Simulation summary

| compound | symmetry | method | elastic Debye temperature [K] |
|---|---|---|---|
| intermetallic YCuAlGa | Cmc2₁ | hybrid DFT (HSE06) | 397.5 |